Simulation summary

Formula	Space group	System	Theory	Remark	Dipolar ⁶³Cu hyperfine coupling A_dip (A∥ = A_iso + 2A_dip) [MHz]
monoclinic HfO2	P21/c	Lu on Hf's site next to interstitial Cu, charge +1, spin 1/2, about C1 symmetry, nucleus: Cu with 4 O at 1.90 to 1.92 Å and 2 Hf at 2.55 Å, part of the defect and with the most spin	PBEsol on HSE06 geometries	transition-metal guests' couplings missed their lab check; the orbital term is left out, and may be large	-202